Within r²SCAN+rVV10, the (11-2) face of Nb3Bi4LiO14 (space group C2/c, monoclinic) is found to have a surface energy σ of 0.94 J/m2.

Within fully quasi-harmonic phonons in HSE06 (with r²SCAN's k-mesh correction), Sn2ZnBeAs4 (space group I-42m, tetragonal) is found to have a HSE06 fully quasi-harmonic mean linear CTE at room temperature of 6.4 ppm/°C.